Mg₄La₂PtAg (Amm2) was studied in PET-OMAD-S (machine-learned potential), where its E_form equals -0.43 eV per atom. Within GGA-PBEsol, Ir3Pd5 (P4/mmm) is found to have a DOS within ~0.2 eV of EF of 1.559 states/eV per atom. Within MACE-MPA-0 (machine-learned potential), Y₅Te₇ (C2/m) is found to have a cell volume per atom of 32.5 Å³/atom. Fe3Co3Pt2 (Fmmm) was studied in SevenNet-l3i5 (machine-learned potential), where its cell volume per atom equals 12.4 Å³/atom. TiIrCuIn (F4̄3m) (under biaxial strain of +0.8% in the (111) plane) was studied in r²SCAN, where its cell volume per atom equals 15.7 Å³/atom. Cr₃Fe (Cmcm) ((001) in-plane biaxial strain of -2.4%, no out-of-plane cell relaxation) was studied in r²SCAN (remark: doubtful: the cells may be in different spin or electronic states, so their differences needn't come from the stated change), where its DOS within ~0.2 eV of EF equals 0.615 states/eV per atom. Pt₂AuSn₄ (R3̄m) was studied in GGA-PBEsol, where its DOS within ~0.2 eV of EF equals 0.320 states/eV per atom. BaPb₂Ta₂O₈ (R3m) was studied in OFR2, where its hole eff. mass (directional harmonic avg.) equals 1.187 m0. Within r²SCAN, Cs₈AgAuBr₆ (Immm) (remark: doubtful) is found to have a hole eff. mass (directional harmonic avg.) of 2.379 m0. Ba3Pb5O8 (I4mm) was studied in DD-r²SCANH, where its onset of the high-absorption region (α ≥ 10/μm) equals 3.412 eV, its 589 nm reflectivity equals 17.37 %, its n at 589 nm equals 2.429, its Im(ñ) at 589 nm equals 0.000, its n at 193 nm equals 2.101 and its Im(ñ) at 193 nm equals 1.546. Within MS0, Ta₃VMoC₅ (Cm) is found to have a DOS within ~0.2 eV of EF of 0.358 states/eV per atom. Within rVV10, Pb₃GeSe₄ (C2/m) is found to have a shear modulus (VRH average) of 13.20 GPa, a Young's modulus (Voigt–Reuss–Hill average) of 34.03 GPa, a highest zone-center phonon frequency of the computed cell of 203.0 cm⁻¹, a ΔE vs. Pm order of -2.865 meV atom⁻¹ and a Poisson's ratio νH in the Hill approximation of 0.289. Within vdW-DF-C09, SrAl₆Zn₄ (P6̄m2) (remark: doubtful) is found to have a DOS within ~0.4 eV of EF of 0.370 states/eV per atom. Within GFN1-xTB (tight binding), WCo₃Si₅ (I4̄m2) (under biaxial strain of +0.8% in the (001) plane) is found to have a strain energy per atom of 1.007 meV atom⁻¹ and a half-trace of the in-plane stress tensor (compression negative) of 1.468 GPa. CrZrTaC₃ (Imm2) was studied in r²SCAN, where its lattice parameter along the a axis equals 3.187 Å, its cell parameter along the b axis equals 4.509 Å, its unit-cell parameter c equals 9.410 Å, its crystallographic density Dx equals 8.846 g cm⁻³ and its mean nearest-neighbor separation equals 2.203 Å. Au₂InBS₄ (I4̄) was studied in HSE, where its cell volume per atom equals 19.8 Å³/atom. As₈Te₃ (R3̄m) (at 0.5 GPa) was studied in r²SCAN+D3(BJ), where its cell volume per atom equals 23.8 Å³/atom. Al₃Te₂Se₂ (C2/m) was studied in r²SCAN+rVV10, where its E_form equals -0.57 eV per atom. Within vdW-DF-cx+U, Sr₃ScPt₄ (P4/mmm) (remark: doubtful) is found to have a DOS within ~0.2 eV of EF of 0.423 states/eV per atom. Sn₂CrTe₂F₂ (P4̄m2) (under biaxial strain of +1.5% in the (001) plane) was studied in r²SCAN (remark: not the ground state), where its lattice parameter along the a axis equals 4.123 Å, its unit-cell parameter c equals 9.702 Å, its crystallographic density Dx equals 5.865 g cm⁻³, its mean nearest-neighbor separation equals 2.611 Å, its shortest Sn–neighbor distance in the first coordination shell equals 2.516 Å and its longest Sn bond length in the first coordination shell equals 2.516 Å. CH₃Cl (Cmc2₁) (at 4.5 GPa) was studied in HSE06+BSE, where its binding energy E_bind of the lowest momentum-direct exciton equals 2.192 eV, its E_opt (first bright exciton) equals 6.744 eV and its index of refraction n at a wavelength of 589 nm accounting for electron-hole attraction equals 1.825. Within EAM (force field), Co₃Pt₂ (P3̄m1) (under biaxial strain of -1.5% in the (0001) plane) is found to have a cell volume per atom of 12.7 Å³/atom. ErZrCo₂ (P4/mmm) was studied in HSE, where its theoretical energy gap equals 0.00 eV. Within r²SCAN, Cu3AgO4 (Pmmm) (remark: doubtful) is found to have a ΔE vs. Fmmm order of 31.50 meV atom⁻¹.